Calculated properties

According to r²SCAN (on a learned potential's structures, which DFT didn't relax again where its forces were small, with any size correction from that potential's own relaxations), Y₂Co₂Al (space group Immm) (ion: Co, by: vacancy, directions: 1) has a migration barrier for Co by vacancies along the easiest path of 0.86 eV.